Calculated properties

* monoclinic ordered PtGe0.5Si0.5 [P2_1/m], (010) slab, 5.5 Å slab: DFT-PBEsol mean NN distance 2.403 Å, slab thickness between the outermost nuclei 3.873 Å, separation of the closest pair of atoms 2.353 Å
* trigonal Ti2HfCN2 [P3m1], Hf-site W, 1 out of 4: vdW-DF2 (remark: doubtful: it includes the strain energy of another functional's geometry) substitutional energy 2.6 eV
* Cu3In2AlO6 [C2/m]: DFT-PBE lowest ω_opt(Γ) (< 0 if imaginary) 70.46 cm⁻¹
* orthorhombic Zn3PbSn2As2P4 [I2_12_12_1]: DFT-PBE enthalpy of formation -0.1 eV/atom
* monoclinic Pt5PdSi3 [C2]: DFT-PBE K0 198 GPa
* hexagonal YbC6 [P6_3/mmc]: DFT-r2SCAN D(E) averaged from about 0.4 eV below to about 0.4 eV above EF 0.306 states/eV per atom
* hexagonal diamond Si [P63/mmc], Ga substituting for Si, 25% Ga: PBE+SOC calculated energy of the lowest unoccupied state relative to the highest occupied state 0.000 eV
* HfSeTe, freestanding sheet: WC WF 4.8 eV